Simulation summary

dilithium hydrogen phosphate (Li2HPO4) in #31, compare: mixture
functional: RPBE against the same mixture
RPBE energy relative to the mixture of competing phases: 23 meV per atom

AlCo2Ge2 in #164, compare: mixture
functional: RPBE against the same mixture
RPBE energy relative to the mixture of competing phases: 40 meV per atom

cadmium cyanamide (CdCN2) in #166, compare: mixture
functional: RPBE against the same mixture
RPBE energy relative to the mixture of competing phases: 196 meV per atom

Li3Cu2SbO6 in C2/c, compare: mixture
functional: RPBE against the same mixture relaxed again
RPBE energy relative to the mixture of competing phases: 38 meV per atom

Ni2Pt2RhY in #65, compare: mixture
functional: RPBE against the same mixture
RPBE energy relative to the mixture of competing phases: 19 meV per atom

B2Cu3LuO6 in #148, compare: mixture
functional: RPBE against the same mixture
RPBE energy relative to the mixture of competing phases: 99 meV per atom

LiCa2Pd2 in Immm, compare: mixture
functional: RPBE against the same mixture
RPBE energy relative to the mixture of competing phases: -18 meV per atom

K2TaSbO6 in Fm-3m, compare: mixture
functional: RPBE against the same mixture
RPBE energy relative to the mixture of competing phases: 54 meV per atom

Ni3CdZn2 in P4/mmm, compare: mixture
functional: RPBE against the same mixture
RPBE energy relative to the mixture of competing phases: 37 meV per atom

ScIr3B in Pm-3m, compare: mixture
functional: RPBE against the same mixture
RPBE energy relative to the mixture of competing phases: 70 meV per atom

B2C2Ti3 in #166, compare: mixture
functional: RPBE against the same mixture
RPBE energy relative to the mixture of competing phases: 6 meV per atom

B2Be2Nb in #139, compare: mixture
functional: RPBE against the same mixture
RPBE energy relative to the mixture of competing phases: 15 meV per atom

TbMgNiH4 in P213, compare: mixture
functional: RPBE against the same mixture
RPBE energy relative to the mixture of competing phases: 103 meV per atom